Computed values

r²SCAN gives an O atom (bonded to 2 In and 1 Ga; 3.70 Å from the defect) at an O vacancy (charge 0; the missing O was bonded to 2 In and 1 Ga; nearest metals In at 1.9 Å, In at 2.0 Å, Ga at 2.9 Å, Zn at 3.9 Å and Zn at 4.0 Å) in underdense amorphous InGaZnO4 of density 5.53 g/cm³ (remark: not checked against measurements; a learned potential made the glass; with the core hole its sign may differ) an initial-state O 1s binding-energy shift (relative to its element's mean in the defect-free film) of -0.24 eV and an initial-state O 1s binding-energy shift (relative to the same atom without the defect) of -0.33 eV.